Computed values

CuHfNiRh in No. 47, -0.8% (001) biaxial strain
functional: HSE06
atomic volume: 13.8 Å3/atom